| compound | system | method | remark | E_ads before reaction (negative = bound) [eV] | E_rxn, isolated reactants to isolated products [eV] | final-state energy before desorption, relative to the separated reactants [eV] |
|---|---|---|---|---|---|---|
| F-covered amorphous SiO2 (4.1 F atoms/nm²) | etch step (*O)SiF3 + Cl(g) → *O• + SiClF3(g) (Cl• breaking the last Si-O back bond, from the Si side; once the site has reacted with 2 HF), at a site where one Si atom starts bonded to F at 1.56, F at 1.57, F at 1.57, O at 1.60 Å, 1.45 nm² cell | HSE06-D3(BJ)//r2SCAN+rVV10 | not checked against measurements; one patch of a glass that a learned potential made; one site of one small amorphous model; the surface is metastable, as it has a lower form; without the halogen atom's spin-orbit coupling | -0.19 | 1.53 | 1.00 |